* Ca3Mg2Ga4 [C2/m]: r²SCAN unscreened plasma energy of free electrons 3.51 eV, least unscreened plasma energy over polarisations 2.92 eV, lowest plasmon 12.06 eV, plasmonic quality −ε1/ε2 at 633 nm 0.09, sunlight absorbed by an opaque piece 41 %, daylight through a 10 nm film 24 %
* Y5ZrIr6 [Immm]: r²SCAN unscreened plasma energy of free electrons 4.69 eV, least unscreened plasma energy over polarisations 3.72 eV, lowest plasmon 11.15 eV, plasmonic quality −ε1/ε2 at 633 nm 0.58, sunlight absorbed by an opaque piece 39 %, daylight through a 10 nm film 42 %
* Ti2CuZn5 [I4/mmm]: r²SCAN unscreened plasma energy of free electrons 5.78 eV, least unscreened plasma energy over polarisations 5.26 eV, lowest plasmon 14.63 eV, sunlight absorbed by an opaque piece 42 %, daylight through a 10 nm film 22 %, width of hyperbolic range 0.00 eV
* Ba2Rh2Sn2N [C2/m]: r²SCAN unscreened plasma energy of free electrons 3.80 eV, least unscreened plasma energy over polarisations 2.25 eV, lowest plasmon 11.19 eV, plasmonic quality −ε1/ε2 at 633 nm 0.00, sunlight absorbed by an opaque piece 51 %, daylight through a 10 nm film 42 %
* Y2Ni4InGe3 [P-4m2]: r²SCAN unscreened plasma energy of free electrons 4.60 eV, least unscreened plasma energy over polarisations 4.03 eV, lowest plasmon 15.51 eV, plasmonic quality −ε1/ε2 at 633 nm 0.20, sunlight absorbed by an opaque piece 42 %, daylight through a 10 nm film 34 %
* Sc3AuO [I4/mcm]: r²SCAN unscreened plasma energy of free electrons 2.17 eV, least unscreened plasma energy over polarisations 2.01 eV, lowest plasmon 8.78 eV, sunlight absorbed by an opaque piece 53 %, daylight through a 10 nm film 33 %, width of hyperbolic range 0.00 eV
* BaPdAl [P4/nmm]: r2SCAN+rVV10 unscreened plasma energy of free electrons 4.32 eV, least unscreened plasma energy over polarisations 1.81 eV, lowest plasmon 7.11 eV, plasmonic quality −ε1/ε2 at 633 nm 0.75, sunlight absorbed by an opaque piece 34 %, daylight through a 10 nm film 38 %
* Y8P3NSe4 [R-3m]: r²SCAN unscreened plasma energy of free electrons 3.47 eV, least unscreened plasma energy over polarisations 2.72 eV, lowest plasmon 16.59 eV, sunlight absorbed by an opaque piece 59 %, daylight through a 10 nm film 75 %, width of hyperbolic range 0.05 eV
* Cr4RhIr [F-43m]: r²SCAN unscreened plasma energy of free electrons 3.91 eV, lowest plasmon 12.30 eV, sunlight absorbed by an opaque piece 32 %, daylight through a 10 nm film 8 %, mean interband ε2 from 800 to 2500 nm 79
* Cr4RhPd [F-43m]: r²SCAN unscreened plasma energy of free electrons 2.27 eV, lowest plasmon 10.13 eV, sunlight absorbed by an opaque piece 39 %, daylight through a 10 nm film 15 %, mean interband ε2 from 800 to 2500 nm 48
* Ba4Ge2Bi5 [P2/m]: r2SCAN+rVV10 unscreened plasma energy of free electrons 3.29 eV, least unscreened plasma energy over polarisations 2.31 eV, lowest plasmon 10.53 eV, sunlight absorbed by an opaque piece 50 %, daylight through a 10 nm film 32 %, width of hyperbolic range 0.00 eV
* Li5Hg4Pb [P4/mmm]: r²SCAN unscreened plasma energy of free electrons 7.31 eV, least unscreened plasma energy over polarisations 5.30 eV, lowest plasmon 9.85 eV, plasmonic quality −ε1/ε2 at 633 nm 1.5, sunlight absorbed by an opaque piece 16 %, daylight through a 10 nm film 27 %